Calculated properties

amorphous Ga-Zn mixed oxide with a molar Ga-to-Zn ratio of 2:1, Ga atom (neighbours O at 1.90, 1.98, 2.00 and 2.04 Å; H at 1.57 Å; nearest metal Ga at 2.89 Å; 1.57 Å from the defect) at interstitial H (charge -1; as H on metal; nearest metals Ga at 1.6 Å, Ga at 2.5 Å, Ga at 2.9 Å, Ga at 3.0 Å and Ga at 3.2 Å) by DFT-r2SCAN (remark: such values missed their lab check; a learned potential made the glass; usually not the lowest form at this charge) => ⁷¹Ga C_Q -33.4 MHz, EFG asymmetry parameter η 0.81
amorphous In-Ga-Zn oxide (In:Ga:Zn = 1:3:6), O atom (bonded to 1 In, 1 Ga and 1 Zn; 3.09 Å from the defect) at interstitial H (charge -1; as a hydroxyl; nearest metals Ga at 2.5 Å, Zn at 2.7 Å, Ga at 2.8 Å, Zn at 2.9 Å and In at 2.9 Å) by LAK on r2SCAN geometries (remark: such values missed their lab check; a learned potential made the glass; metals trap two of the electrons, and in HSE06 such forms are almost never as stable as charge +1; includes a lasting rearrangement of the glass) => ¹⁷O quadrupole coupling constant (C_Q) 3.46 MHz
the intermediate in the aqueous cleavage of the Ti-N bond of TiF3-NH2 (a cluster model of the oxidised surface of a nitride of Ti) by HF2⁻, 3 further explicit waters, etchant at 1 mol/L, a path on which the metal first binds the new group; at this point: with the bond whole and a new group other than water on the metal by ωB97M-V/SMD//B3LYP-D4 => bond order (Wiberg) of the Ti–N linkage to the departing fragment 0.35, intrinsic atomic orbital partial charge on the central titanium atom 1.64 e, IAO charge on the leaving N -0.79 e, Ti-O Wiberg bond order (new bond) 0.48
elementary step Al(CH₃)Cl* + * → Al(CH₃)* + Cl* on Rh(100) by rev-vdW-DF2 (remark: this method missed its lab check; the path may rise further; only an estimate, as no saddle converged) => barrier height from the adsorbed reactant to the transition state 0.38 eV
HfAl₂O₅ glass, reaction Al-O + HCl → Al-Cl + H-O of one molecule with one Al-O bond, at one 1.99 Å bond picked for a low transition state, with the attacked Al bonded to 5 O, and the leaving O to 2 Al and 1 Hf at angles of 86° and 130° to the bond, in the product by r2SCAN+rVV10 (remark: a learned potential made the glass; other bonds change too; the molecule falls apart with no barrier) => partial charge of the attacked aluminum from Bader analysis 2.49 e, partial charge (Bader) on the leaving O -1.40 e, q_Bader(Cl of the molecule) -0.77 e, Bader charge q(H) of the transferred atom 0.65 e
Mo₃Al in Pm3̄n, Re diffusing by the vacancy mechanism, on Mo's site, paired with a vacancy of Mo by PBEsol on r2SCAN geometries (remark: the same calculation in r2SCAN missed its lab check; an upper bound) => Ea for diffusion at constant cv 3.38 eV
monoclinic HfO₂, Li–Sr complex (Liᵢ–Sr(Hf)), charge -1, atom: Li with 5 O at 1.84 to 2.12 Å and 2 Hf at 2.43 to 2.56 Å, part of the defect by PBEsol ΔSCF on r2SCAN geometries (remark: such values missed their lab check, which had only other elements) => ΔEB(Li 1s) relative to Li_Hf (q = -3) 0.41 eV
adsorbed Zn monomer on ML 1T-HfS₂, unreacted with the surface by HSE06+D3(BJ)//r2SCAN+rVV10 (remark: the same calculation in r2SCAN+rVV10 missed its lab check) => adatom binding energy Eb, free-atom reference (positive = bound) 0.38 eV
elementary step MoO₂Br₂* + * → MoO₂Br* + Br* on Mo₅Si₃(110) with Si termination by harmonic transition-state theory on rev-vdW-DF2 (remark: this method missed its lab check on barriers; the barrier may be too low, as DFT didn't follow the whole path; it probably has a faster way to split) => lg(k_fwd/s⁻¹) at 200 °C 8.0, lg(k_fwd/s⁻¹) at 300 °C 9.0, lg(k_fwd/s⁻¹) at 400 °C 9.7, log10 of the backward rate constant in site⁻¹ s⁻¹ at 300 °C and unit coverages 1.7, log₁₀ of the surface reaction probability per collision from the gas phase at 300 °C 0.0
cleavage of the In–As bond by aqueous OH⁻ in the In(OH)₂(H₂O)-AsH₂ cluster model of InAs, 4 further explicit waters, etchant at 1 mol/L, an alternative to the lowest path found, hydrolysis by r2SCAN-D4/SMD//B3LYP-D4 (remark: this method missed its lab check; the metal has fewer neighbors than in many solids, so may react far more easily than its film; the metal may hold too few waters; ωB97M-V's barriers on metals are below measured ones) => Δ‡G at 25 °C (greatest increase from the reactants or any preceding local minimum) 119.1 kJ/mol
clean In₂O₃(111) surface of the bixbyite phase, reaction In* + iPrOH(g) → In(OiPr)* + H* (on O) at a top In atom (originally bonded to 5 O), 1.78 nm² cell by rev-vdW-DF2//r2SCAN+rVV10 (remark: not checked against measurements; a state may be metastable) => reaction energy of the ligand uptake step -1.48 eV
GaAs in F-43m, Ni on Ga's site at the As core of the 90° Shockley partial, Burgers vector 1/6⟨112⟩, line along ⟨110⟩, glide plane (111), core structure: glide set, with the double-period reconstruction, one defect per 16.0 Å of line by HSE06 on r2SCAN geometries (remark: the same calculation in r2SCAN missed its lab check in Si; includes the potential of a charged line, which depends on the cell) => defect–dislocation interaction energy at EF = Eg/2 above the VBM, attraction counted as positive, charge -2 at the core and -1 in bulk 0.82 eV, binding energy to the dislocation in charge state -1 (positive = attractive) 0.60 eV
initially bare Cu(110), then modified (added Br: 1.4 per nm²), recoil ejection of Br from the surface, kick along the outward normal to the Br atom, which has 2 Br-Cu bonds to the surface and is outermost, 0.72 nm² cell at 0 K by PBEsol on r2SCAN geometries (remark: the same calculation in r2SCAN missed its lab check on differences between elements' cohesive energies) => energy to remove a neutral Br atom to infinity without relaxation 3.54 eV
SiO₂(101) (α-cristobalite, 4.9 single silanols/nm²), band of the Si-O stretch of OH bonded to Hf and Si (one mode per cell) at the reacting site after the step O-H* + HfCp(NMe2)3 → O-Hf(NMe2)3* + CpH, 1.6 nm² cell by rev-vdW-DF2 (remark: not checked against measurements; the product may have lower forms) => infrared intensity per cell for polarization perpendicular to the surface 88 km/mol
pristine Ni(111), adsorbed product of the step H2 → H* + H* (H2 dissociates at a bond to H), coverage 1.20 per nm² by r2SCAN on r2SCAN+rVV10 geometries (remark: the product may have lower forms) => work function with the adsorbate present 5.00 eV
an extra Na atom in amorphous Ir45Ta55, relaxed from the largest voids, mean over sites by RPBE on r2SCAN geometries (remark: not checked against measurements; a learned potential made the glass) => heat of solution relative to bulk Na 2.68 eV, transition-state solution energy for the easiest hop, relative to bulk sodium 4.11 eV
amorphous In-Ga oxide (In:Ga = 2:1), O atom (bonded to 2 In and 1 Ga; 3.52 Å from the defect) at an O vacancy holding one H (charge +1; as H on metal; the missing O was bonded to 3 In and 1 Ga; nearest metals In at 2.2 Å, In at 2.2 Å, In at 2.2 Å, Ga at 2.3 Å and Ga at 4.0 Å) by DFT-r2SCAN (remark: not checked against measurements; a learned potential made the glass; without the cell's charged background, about 0.2 eV higher per unit of positive charge; with the core hole its sign may differ) => initial-state O 1s core-level binding energy shift relative to the O average in the defect-free film -0.34 eV, initial-state O 1s core-level shift (CLS) from the same atom's binding energy in the pristine structure 0.05 eV
amorphous Ga-Zn mixed oxide with a molar Ga-to-Zn ratio of 1:1, Ga atom (bonded to 4 O; 2.60 Å from the defect) at interstitial H (charge -1; as a hydroxyl; nearest metals Zn at 2.4 Å, Ga at 2.5 Å, Ga at 2.6 Å, Zn at 2.6 Å and Ga at 2.9 Å) by DFT-r2SCAN (remark: such values missed their lab check; a learned potential made the glass; metals trap two of the electrons) => ⁷¹Ga C_Q 18.8 MHz, EFG asymmetry parameter η 0.40
hexagonal La2O3 in P-3m1, N on O's site next to N on O's site, charge -1, spin 1/2, on the O site with 6 La at a mean 2.73 Å and the O site with 4 La at a mean 2.39 Å, about Cs symmetry, nucleus: La with 6 O at 2.37 to 2.86 Å and 1 N at 2.39 Å, 5.08 Å from the atom with the most spin by r2SCAN on HSE06 geometries (remark: this charge is never the stable one; the isotropic part lacks core polarization) => A_iso(¹³⁹La) 29.0 MHz, anisotropic HF constant b of ¹³⁹La (defined by A∥ = a + 2b) 2.20 MHz
amorphous In-Ga-Zn-O (In:Ga:Zn = 2:1:1), O atom (bonded to 3 In at 2.01 to 2.18 Å), defect-free, quenched sample 8 by r2SCAN with semicore states (remark: such values missed their lab check; a learned potential made the glass) => ¹⁷O quadrupole coupling constant (C_Q) 4.29 MHz
antipolar Pbca polymorph of HfO₂ containing 3.12% scandium in its cation sublattice and 1.56% hydrogen in its anion sublattice, stress-free, one quasi-random Hf31ScO63H cell by r2SCAN+rVV10 => effective coordination number of scandium 7.0, d_mean(Sc), bond length 2.151 angstrom, effective coordination number of hafnium 6.9, d_mean(Hf), bond length 2.133 angstrom, effective coordination number of oxygen 3.5, d_mean(O), bond length 2.131 angstrom
Ni₂Al₃ in P3̄m1, V_Al–Cl complex, the lowest of the inequivalent Al sites, Cl next to 3 Al and 1 Ni, host Ni displaced off the lattice sites, including the vacancy's formation, Cl taken from Cl2 gas, removed Al referred to the pure element by DFT-r2SCAN (remark: not checked against measurements) => energy of solution ΔE_sol (ZPE not included) 2.66 eV, solution energy E_sol including zero-point energy 2.68 eV
monoclinic ZrO₂, vacancy–Nb complex (V(O)–Nb(Zr)), charge -2, spin 1/2, on the O site with 4 Zr at a mean 2.21 Å, about C1 symmetry, nucleus: O with 3 Zr at 2.04 to 2.17 Å, 3.55 Å from the atom with the most spin by r2SCAN on HSE06 geometries => site spin magnetisation (Voronoi-cell integration) 0.028 electrons
amorphous In-Ga mixed oxide with a molar In-to-Ga ratio of 1:2, O atom (bonded to 3 Ga; 3.54 Å from the defect) at an O vacancy (charge +2; the missing O was bonded to 3 Ga; nearest metals Ga at 1.9 Å, Ga at 2.1 Å, Ga at 2.4 Å, Ga at 3.1 Å and In at 3.3 Å) by DFT-r2SCAN (remark: such values missed their lab check; a learned potential made the glass) => ¹⁷O quadrupole coupling constant (C_Q) 4.23 MHz, EFG asymmetry parameter η 0.69
cyclo[CH2CH2CH2CHCH] adsorbed on Ir(100) by detailed balance with unit sticking on r2SCAN+rVV10//rev-vdW-DF2 (remark: the same calculation in rev-vdW-DF2 missed its lab check on binding energies) => log10 k_des(200 °C) in s⁻¹ -5.2, log10 k_des(300 °C) in s⁻¹ -1.1, log10 k_des(400 °C) in s⁻¹ 1.6
Co(CH₂CHCH₂)(CO)₃(ads) → Co(CH₂CHCH₂)(CO)₂(ads) + CO(ads) on CoSi₂(111) (Si termination, Si precoverage 16.1 nm⁻²), 1.49 nm² cell by optB88-vdW//rev-vdW-DF2 (remark: the same calculation in rev-vdW-DF2 missed its lab check on clean surfaces' barriers; the barrier may be too high, as the path starts above the reactants' lowest state; only an estimate, as no saddle converged; it binds differently on the clean surface) => change in transition-state energy from the clean surface, with both energies relative to the gas 0.05 eV
Ge(100)-(2×1) with every dimer capped by one SH and one H, the SH groups aligned on one side of the row, surface S atom (bonded to Ge, and to Mo of the adsorbate; 0.1 Å above the adsorbate-free surface's top heavy atom) beside the adsorbed product of the step S-H* + MoO2Cl2 → S-MoO2Cl* + HCl, coverage 0.78 per nm² by HSE06 ΔSCF on r2SCAN+rVV10 geometries (remark: its lab check passed, but had no case like this; the product may have lower forms; less sure, as electrons probably drifted into a level that the hole pulls down) => S 2p3/2 binding energy (referenced to the vacuum level of the adsorbate-free surface, calibrated to one measured line) 167.12 eV
transition state of the gas-phase ligand exchange Nb(N(CH3)2)5 + Si2H6 → NbH(N(CH3)2)4 + CH3N(CH3)SiH2SiH3, singlet path by ωB97X-D3(BJ) => breaking niobium–nitrogen bond distance 2.20 angstrom, Mayer bond index of the breaking Nb···N bond 0.50, breaking silicon–hydrogen bond distance 1.51 angstrom, Mayer bond index of the breaking Si···H bond 0.68, length of the forming Nb–H bond 2.06 angstrom, Mayer bond order of the forming Nb-H bond 0.23
V_O in a-In-Ga-Zn-O (In:Ga:Zn = 4:1:1) by DD-PBE0 (remark: a learned potential made the glass; not checked against measurements; some of its traps are shallow in r2SCAN, and may ionise in a larger cell; leaves out sites that trap nothing; at some sites another trap is over 1 eV lower) => σ[ε(+2/0)] over sites, any downhill hops included for each charge state 0.27 eV
aqueous oxidation of the Si-H bond of SiH(CH3)2-H (a cluster model of hydrogen-rich SiC or SiCO) by H2O2, 3 further explicit waters, etchant at 1 mol/L, one-step oxidation by PBE0-D3(BJ)/SMD//B3LYP-D4 (remark: this method missed its lab check) => Δ‡G at 25 °C (greatest increase from the reactants or any preceding local minimum) 139.7 kJ/mol, log10 of the reaction rate per bond in 1/s from the Eyring equation at 25 °C with 1 M etchant -11.7
diamond(001)-2×1 with H on all other surface sites, reaction H2O(g) → OH* + H* (dissociative adsorption) at the two atoms of one dimer (bare C and bare C), 1.01 nm² cell by ωB97M-V//r2SCAN+rVV10 (remark: not checked against measurements) => reactant adsorption energy (negative if bound) -0.30 eV, energy of the product relative to the separated reactants -3.11 eV
Si, substitutional Te impurity (Te(Si)), charge +1, 1 unpaired electron by r2SCAN + T-matrix (remark: not checked against measurements; leaves out scattering by the defect's spin or reorientation; sensitive to a small gap between the defect's levels) => lowest phonon scattering resonance frequency (sharp or broad) from phase-shift analysis 2.4 THz